formula; case; functional; remark; standard deviation of the full EPR spectrum due to In, Ga and H hyperfine splittings [mT]; RMS field spread σB of the whole In, Ga and H EPR hyperfine pattern about its center of gravity (largest single-nucleus contribution excluded) [mT]; spin participation ratio (as a fraction of a cell of about 170 atoms)
low-density amorphous structure of InGaZnO4 at 5.24 grams per cubic centimetre; "O vacancy (charge +1; the missing O was bonded to 1 In, 1 Ga and 1 Zn; nearest metals In at 1.8 Å, Zn at 2.1 Å, Ga at 2.8 Å, In at 3.0 Å and Ga at 3.3 Å)"; LAK on r2SCAN geometries; "not checked against measurements; a learned potential made the glass; this form is never the stable one in HSE06"; 500.1; 9.2; 0.030